Simulation summary

We ran r2SCAN+rVV10 on a (01-12)-oriented surface of rhombohedral SbSc3Te2 [R-3m, rhombohedral] and found that its surface energy σ is 0.83 J/m^2.
When the (001) surface of AgCuCdSnSe4 [I-4] is calculated with r2SCAN+rVV10, the surface energy σ is 0.52 J/m^2.
We ran r2SCAN+rVV10 on a (0 0 1)-oriented surface of monoclinic bismuth disulfide [C2/m, monoclinic] and found that its surface energy σ is 0.31 J/m^2.
We ran DFT (r2SCAN) on the (110) surface of Mg4Cd11SnTe16 [I-42m] (remark: perhaps lowered by a distortion) and found that its surface energy σ is 0.48 J/m^2.
When the (021) surface of Pb5Bi4 [C2/m] is calculated with r2SCAN+rVV10 (remark: perhaps lowered by a distortion), the surface energy σ is 0.44 J/m^2.
We ran r2SCAN+rVV10 on a (0 1 0)-oriented surface of orthorhombic perovskite barium zirconium sulfide (remark: may be polar) and found that its surface energy σ is 0.75 J/m^2.
We ran DFT (r2SCAN) on a (1 0 1)-oriented surface of triclinic Al6Lu17O36Ru [P1, triclinic] (remark: may be polar) and found that its surface energy σ is 1.70 J/m^2.
When the (10-10) surface of LaPdSn [P-62m] is calculated with DFT (r2SCAN), the surface energy σ is 1.12 J/m^2.
We ran DFT (r2SCAN) on a (4 0 -1)-oriented surface of monoclinic B4Be2Nb3 [C2/m, monoclinic] and found that its surface energy σ is 2.90 J/m^2.
We ran DFT (r2SCAN) on the (411) surface of Ta8Ir [I4/mmm] and found that its surface energy σ is 2.88 J/m^2.
We ran r2SCAN+rVV10 on the (121) surface of Al2TeSe4 [I4/m] and found that its surface energy σ is 0.45 J/m^2.
We ran DFT (r2SCAN) on the (021) surface of YSi2 [Cmcm] and found that its surface energy σ is 0.71 J/m^2.
We ran DFT (r2SCAN) on a (1 0 2)-oriented surface of Nd2CuO4-type La2O4Pd and found that its surface energy σ is 1.10 J/m^2.
We ran DFT (r2SCAN) on a (0 1 1)-oriented surface of orthorhombic CdPtSc [Cmcm, orthorhombic] and found that its surface energy σ is 1.13 J/m^2.
When a (1 0 0)-oriented surface of monoclinic CrPb15S48 [Cm, monoclinic] is calculated with r2SCAN+rVV10 (remark: may be polar), the surface energy σ is 0.31 J/m^2.
When a (1 1 1)-oriented surface of orthorhombic NbTaW [Fmm2, orthorhombic] is calculated with DFT (PBEsol), the surface energy σ is 3.11 J/m^2.
We ran DFT (r2SCAN) on a (1 0 1)-oriented surface of tetragonal LiPd5Tb2 [I4/mmm, tetragonal] and found that its surface energy σ is 1.38 J/m^2.
We ran DFT (r2SCAN) on a (01-13)-oriented surface of trigonal As2C2TiV3 [P3m1, trigonal] and found that its surface energy σ is 1.82 J/m^2.
We ran r2SCAN+rVV10 on the (105) surface of CuMgInTe3 [I-42d] and found that its surface energy σ is 0.51 J/m^2.
When a (0 0 1)-oriented surface of orthorhombic Al9Co3Y2 [Cmcm, orthorhombic] (no spin) is calculated with DFT (r2SCAN), the surface energy σ is 1.75 J/m^2.
We ran DFT (r2SCAN) on a (2 0 -3)-oriented surface of monoclinic Ba2Cd2Cu2S5 [C2/m, monoclinic] and found that its surface energy σ is 0.37 J/m^2.
When a (2 1 1)-oriented surface of antiperovskite CNi3Zn (no spin) is calculated with DFT (r2SCAN), the surface energy σ is 2.05 J/m^2.
We ran DFT (r2SCAN) on a (0 0 1)-oriented surface of tetragonal Al4IrSi2Sr [P4/mmm, tetragonal] and found that its surface energy σ is 0.97 J/m^2.
We ran DFT (r2SCAN) on a (1 1 2)-oriented surface of orthorhombic AgCaIn4 [Cmcm, orthorhombic] and found that its surface energy σ is 0.57 J/m^2.
We ran r2SCAN+rVV10 on a (1 1 0)-oriented surface of B3 beryllium telluride and found that its surface energy σ is 0.59 J/m^2.
When a (1 0 0)-oriented surface of monoclinic Ba2F10Zn3 [C2/m, monoclinic] is calculated with DFT (r2SCAN), the surface energy σ is 0.59 J/m^2.
When a (1 -1 1)-oriented surface of triclinic ordered Ba0.75Sr0.25MoO4 [P1, triclinic] is calculated with DFT (r2SCAN), the surface energy σ is 0.52 J/m^2.
When the (110) surface of Fe3Sn7 [Im-3m] is calculated with DFT (r2SCAN), the surface energy σ is 0.63 J/m^2.
We ran DFT (r2SCAN) on the (112) surface of ZrPd6Tl [P4/mmm] and found that its surface energy σ is 1.49 J/m^2.
When a (2 1 1)-oriented surface of cubic Au16LaY15 [Fm-3m, cubic] is calculated with DFT (r2SCAN), the surface energy σ is 1.10 J/m^2.
When a (0 0 1)-oriented surface of tetragonal AsScTi [P4/nmm, tetragonal] is calculated with DFT (r2SCAN), the surface energy σ is 1.17 J/m^2.
We ran DFT (r2SCAN) on a (1 0 0)-oriented surface of orthorhombic O16Ru7Ti [Immm, orthorhombic] and found that its surface energy σ is 1.11 J/m^2.